When the (001) surface of Sr3Si4P6 (P21/m) (terminated by 2 P over Sr) is calculated with r²SCAN, the direction-averaged surface stress (tensile positive) is 1.0 N/m.

We ran r²SCAN on the (010) surface of Y3CuAl3 (C2/m) (ending in Y3CuAl3 over Y3CuAl3) and found that its direction-averaged surface stress (tensile positive) is 1.0 N/m.